Sn4SeS3C4N4F4 (Pm, No. 6) by optPBE-vdW → energy of mixing from SnSCNF and SnSeCNF in the Pnma structure 0.154 meV/atom